Calculated properties

DFT-LDA gives the titanium molybdenum silicide Ti3MoSi2 (Fmm2) (+1% uniaxial strain along [010]) a N(E) within ~0.2 eV of EF of 0.745 states/eV per atom, an E(ε) − E(0) of 1.365 meV atom⁻¹ and a tension-positive uniaxial stress of 2.904 GPa.
OFR2 predicts that the Ba-Zn compound Ba2Zn (I4/mcm) has a N(E) within ~0.2 eV of EF of 1.065 states/eV per atom.
r²SCAN predicts that Zr2VC2N (I4/mmm) has a N(E) within ~0.2 eV of EF of 0.355 states/eV per atom, a spin polarization P close to the Fermi level of 44.59 %, a maximum local spin moment of 1.215 μ_B, a direction-averaged ωp of 4.337 eV, a basal-plane Drude plasma energy ħω_p of 3.702 eV and a ħω_p,c of 5.387 eV.
HSE gives the Ba-Pd-Ag compound BaPdAg2 (R-3m) a N(E) within ~0.2 eV of EF of 0.381 states/eV per atom and an average vF of 6.984 10⁵ m/s.
HISS gives the Co-Ni-Cu-Sn compound CoNi3Cu2Sn2 (Fmmm) a N(E) within ~0.2 eV of EF of 0.215 states/eV per atom.
HSEsol predicts that the barium platinum germanide BaPt3Ge2 (P6/mmm) (remark: doubtful) has a N(E) within ~0.2 eV of EF of 0.543 states/eV per atom.
r2SCAN+rVV10 predicts that ordered Mg1.5Zn0.5PtSi (P3m1) has a N(E) within ~0.2 eV of EF of 0.255 states/eV per atom.
DFT-LDA gives the Nb-Ni compound Nb4Ni (C2/m) a N(E) within ~0.2 eV of EF of 0.969 states/eV per atom.
HSE gives the Ti-Nb-Ga compound TiNb6Ga (Amm2) a N(E) within ~0.2 eV of EF of 0.886 states/eV per atom.
r2SCAN+rVV10 predicts that the V-Ru-Ir-Ga compound VRuIrGa (F-43m) (at 1.5 GPa) has a N(E) within ~0.2 eV of EF of 0.673 states/eV per atom, an average vF of 1.792 10⁵ m/s, a spin polarization P close to the Fermi level of 97.08 % and a maximum local spin moment of 1.067 μ_B.
r2SCAN-L gives yttrium platinum borocarbide (I4/mmm) a N(E) within ~0.2 eV of EF of 0.352 states/eV per atom.
HSE gives the calcium bismuth antimonide Ca2BiSb2 (Immm) a N(E) within ~0.2 eV of EF of 0.365 states/eV per atom.
MS0 gives the Zr-Cu-In compound ZrCuIn (P63/mmc) (on the lattice of ZrAuIn) a N(E) within ~0.2 eV of EF of 0.325 states/eV per atom.
PBEsol+D3 predicts that CrB-type CaSi (Cmcm) (-3% uniaxial strain along [100]) has a N(E) within ~0.2 eV of EF of 0.482 states/eV per atom, an average vF of 3.947 10⁵ m/s, an E(ε) − E(0) of 5.944 meV atom⁻¹ and a tension-positive uniaxial stress of -2.690 GPa.
HISS gives MgSrCu2 (P63/mmc) (on the lattice of MgLaCu2) a N(E) within ~0.2 eV of EF of 0.364 states/eV per atom.
r²SCAN gives ordered In0.75Al0.25As0.25Sb0.75 (P3m1) a N(E) within ~0.2 eV of EF of 0.025 states/eV per atom.